Calculated properties

1. β-Cu3Ti, DFT-r2SCAN optimised structure, a0 < c0 < b0: LAK ballistic conductance per area (across the (111) plane) 0.582 ×10¹⁵ S/m²
2. pristine Mo(110), bis(ethylcyclopentadienyl)ruthenium adsorbed, slab cell with a surface area of 1.12 nm²: optB88-vdW//r2SCAN+rVV10 (remark: not checked against measurements; the adsorbed molecule has a nearly broken bond) molecular adsorption energy (negative if bound) -2.78 eV
3. gaseous Ir(NMe2), name: (dimethylamido)iridium: PBE0-D3(BJ)//ωB97X-D3(BJ) (remark: the singlet is spin-contaminated, so the true gap is probably about twice this) electronic energy of the singlet relative to the triplet 0.21 eV
4. gas-phase ion-pair formation e⁻ + NiCl2(NMe3) → NiCl2⁻ + NMe3⁺ + e⁻: B2GP-PLYP-D3(BJ)//ωB97X-D3(BJ) (remark: not checked against measurements) thermochemical threshold energy at 0 K 5.75 eV
5. Hf0.5Zr0.5O2 (polar orthorhombic Pca2₁) doped with La on 6.25% of the cation sublattice and charge-balanced by vacancies on 1.56% of O sites, one Hf15Zr15La2O63 quasi-random supercell as a single-domain (001) film, equibiaxial strain of -1%, Voigt axes set with 1 on the long axis and 3 on the polarization vector counted from the fluorite structure: r2SCAN (remark: not checked against measurements) elastic constant C44 87 GPa, elastic constant C55 81 GPa, elastic constant C66 118 GPa
6. HBr adsorbed on amorphous Si3N4 with 4.3 NH2 and 4.3 NH per nm², coverage 0.86 per nm², intact: r2SCAN+rVV10 (remark: one small patch, and a learned potential made the glass; the surface is metastable, as it has a lower form; at best metastable, as a reacted form is lower in r2SCAN+rVV10) shortest nonbonded distance from adsorbate Br to surface N 2.98 Å, largest change in Br-H bond length on adsorption 0.015 Å
7. an interstitial O2 molecule in amorphous In-Ga-Zn oxide (In:Ga:Zn = 2:1:1), at a site beside a void where it rests at charge 0 as a triplet O2 molecule, with O bonded to Zn at 2.43 Å, and O bonded to no metal, Fermi level at the conduction band minimum, against O2 gas: HSE06 (relaxed in HSE06) (remark: a learned potential made the glass; not checked against measurements, and a related check on crystals missed; without dispersion; one site in one model) formation energy (charge 0) 0.45 eV, formation energy (charge -1) 0.31 eV, formation energy (charge -2) -0.55 eV
8. gaseous Cu(OH)2, name: dihydroxocopper: ωB97M-V//ωB97X-D3(BJ) (remark: not checked against measurements; the double hybrid and the other functionals disagree) vertical electron affinity 2.33 eV, adiabatic electron affinity 2.53 eV, anion vertical detachment energy 2.92 eV
9. gaseous MoCl(CO)3⁻, anion of: tricarbonylchloromolybdenum: ωB97M-V//ωB97X-D3(BJ) ground-state spin multiplicity 1
10. the gas-phase dissociation MoBr2(CO)4⁺ → MoBr2(CO)3⁺ + CO: ωB97M-V//ωB97X-D3(BJ) (remark: not checked against measurements) dissociation energy at 0 K 1.19 eV
11. the aqueous cleavage of the Si-C bond of Si(OH)3-CH2NH2 (a cluster model of a low-k film, as made or after a plasma) by HF, 3 further explicit waters, etchant at 1 mol/L, associative path: ωB97M-V/C-PCM//B3LYP-D4 (remark: this method missed its lab check) Gibbs energy of the reactant complex relative to the separated reactants (25 °C) -31.9 kJ/mol, Gibbs energy of the first transition state relative to the separated reactants (Si-F forms, 25 °C) -2.3 kJ/mol, Gibbs energy of the intermediate relative to the separated reactants (adduct, 25 °C) -24.2 kJ/mol, Gibbs energy of the second transition state relative to the separated reactants (Si-C breaks and H transfer, 25 °C) 71.6 kJ/mol, Gibbs energy of the product complex relative to the separated reactants (25 °C) -127.6 kJ/mol
12. BH3 adsorbed on the clean Co(0001) surface, associative (non-dissociative) adsorption at 1.19 nm⁻²: RPBE shortest bond from adsorbate B to surface Co 2.08 Å
13. pristine Ru(0001), reaction [C2H3O2]* + Hf(NMe2)4 → NMe2* + [C2H3O2]Hf(NMe2)3* (Hf(NMe2)4 = tetrakis(dimethylamido)hafnium) at a full inhibitor layer of acetic acid (bound by AcOH → C2H3O2* + ½ H2; 7.6 per nm²), less one molecule per cell,, 1.57 nm² surface unit cell, gas-phase pressure of 10 Pa: transition-state theory on optB88-vdW//r2SCAN+rVV10 (remark: not checked against measurements; with estimated vibrations) log10 of the rate constant of the reaction from the adsorbed state in s⁻¹ (250 °C) -11.7
14. [Ru(C2O4)2(H2O)2]⁻(aq), octahedral, doublet, ligand bound by 4 carboxyl O; ligand, in any protonation state: oxalate: B3LYP-D4/C-PCM with 12 explicit outer waters mean bond length from Ru to the ligand's carboxyl O 2.044 Å, mean bond length from Ru to water 2.049 Å, number of hydrogen bonds donated to the outer waters 4, number of hydrogen bonds accepted from the outer waters 8
15. SiMe3(NMe2) adsorbed on bare GaAs(110), coverage 0.74 per nm², intact: rev-vdW-DF2//r2SCAN+rVV10 (remark: the same calculation in r2SCAN+rVV10 missed its lab check) adsorption energy (negative if bound) -0.81 eV
16. gas-phase reaction Zr(OMe)3(OiPr) → Zr(OMe)3 + OiPr: a collision-limit estimate on PBE0-D3(BJ) (remark: not checked against measurements) log10 of an upper bound on the high-pressure rate constant in s⁻¹ (200 °C) -30.7, log10 of an upper bound on the high-pressure rate constant in s⁻¹ (300 °C) -21.8, log10 of an upper bound on the high-pressure rate constant in s⁻¹ (400 °C) -15.5
17. bare Rh(111) surface with adsorbed ethanethiol, associative (non-dissociative) adsorption at 1.01 nm⁻²: r2SCAN+rVV10 (remark: at best metastable, as a reacted form is lower in r2SCAN+rVV10) shortest bond from adsorbate S to surface Rh 2.23 Å, largest change in S-H bond length on adsorption 0.019 Å, largest change in S-C bond length on adsorption 0.015 Å
18. Rh(C2H4)(PF3)2 adsorbed on Al/Rh-terminated RhAl(110): r2SCAN+rVV10//rev-vdW-DF2 (remark: the same calculation in rev-vdW-DF2 missed its lab check) formation energy (against Rh(s), CH4(g), HF(g), PH3(g) and H2(g)) -4.02 eV
19. gaseous ReO(NH2), name: amidooxorhenium: binary-encounter-Bethe (BEB) theory on Hartree-Fock orbitals with an ωB97M-V threshold (remark: not checked against measurements; Hartree-Fock's electronic state may differ from DFT's) total electron-impact ionization cross section at 70 eV 8.87 Å², total electron-impact ionization cross section at 100 eV 8.77 Å², total electron-impact ionization cross section at 200 eV 7.19 Å², total electron-impact ionization cross section at 500 eV 4.36 Å², total electron-impact ionization cross section at 1000 eV 2.68 Å²
20. substitutional Ti on one Si site 0.4 Å below the Si-terminated TaSi2(10-12) surface: rev-vdW-DF2 height of Ti above the clean surface's top atoms -0.10 Å, displacement of Ti from the lattice site 0.30 Å, distance from Ti to the nearest Si 2.60 Å, distance from Ti to the nearest Ta 2.75 Å, Bader charge of Ti 0.85 e, largest displacement of a host atom 0.29 Å
21. a-InGaO (In:Ga = 2:1), O atom (bonded to 4 In at 2.16 to 2.27 Å), pristine, quenched model 1: r2SCAN with semicore states (remark: such values missed their lab check; a learned potential made the glass) quadrupole coupling C_Q of ¹⁷O 3.11 MHz
22. initially bare MgO(100), after replacing 0.7 O per nm² by 2 Cl each, 1.41 nm² cell: r2SCAN+rVV10 number of broken back bonds in the cell 0.0
23. alpha-Al2O3 (space group R-3c, #167), phosphorus incorporated on the aluminum sublattice (P_Al), neutral defects, 1 × 10²⁰ cm⁻³, directionally averaged: HSE06 (partly with r2SCAN force constants) + T-matrix and Boltzmann transport (remark: the same calculation in r2SCAN missed its lab check) lattice thermal conductivity at 300 K (free paths limited by boundaries to 20 nm) 10.7 W/(m K), lattice thermal conductivity at 300 K (free paths limited by boundaries to 100 nm) 17.1 W/(m K), lattice thermal conductivity at 300 K (free paths limited by boundaries to 1000 nm) 25.2 W/(m K)
24. HfO4Zr (space group Pc, #7), Mg_i diffusion, an ordered alloy, path: the lowest for long-range travel along one line, charge +2: r2SCAN (remark: not checked against measurements) migration barrier 2.46 eV